Simulation summary

Silicon-site technetium in α-quartz SiO<sub>2</sub> (charge 0, spin 1/2, about C2 symmetry, nucleus: Tc with 4 O at 1.85 to 1.86 Å, part of the defect and with the most spin) was studied in HSE (remark: transition-metal guests' couplings missed their lab check; the ground state is unsure; the orbital term is left out, and may be large), where its principal ⁹⁹Tc hyperfine value (smallest in size) equals -287 MHz, its principal ⁹⁹Tc hyperfine value (middle in size) equals -380 MHz, its principal ⁹⁹Tc hyperfine value (largest in size) equals -733 MHz and its core-polarization part of the isotropic ⁹⁹Tc hyperfine coupling equals -79.9 MHz.